r2SCAN with HSE06's shift run on amorphous Ge28Sb19Se27Te26 (remark: a learned potential made the glass; this method failed a lab check: Tauc gap, between like materials) finished: calculated Tauc bandgap Eg = 0.741 eV